First-principles data

With PBEsol, we obtain for wurtzite beryllia (+1.6% uniaxial strain along [0001]) a lowest Γ-point phonon frequency excluding acoustic modes (imaginary reported as negative) of 319.2 cm^-1 and a mean electronic dielectric constant ε_∞ of 3.130. In the lab, unstrained BeO (alpha, P63mc) shows an electronic permittivity of 3 (300 K, approximate).
Calculations on monoclinic Ta3VO10 (Pm, No. 6) (-0.75% biaxial strain in the (100) plane) with PBEsol yield a lowest Γ-point phonon frequency excluding acoustic modes (imaginary reported as negative) of -103.3 cm^-1.
Calculations on AlB3As4 (Pmm2) (at 1.5 GPa) with PBE+D3(BJ) yield a lowest Γ-point phonon frequency excluding acoustic modes (imaginary reported as negative) of -225.3 cm^-1.
With PBE+D3(BJ), we obtain for hexagonal tungsten disulphide (P63/mmc, No. 194) (+2% uniaxial strain along [11-20], other dimensions held) a lowest Γ-point phonon frequency excluding acoustic modes (imaginary reported as negative) of 27.41 cm^-1.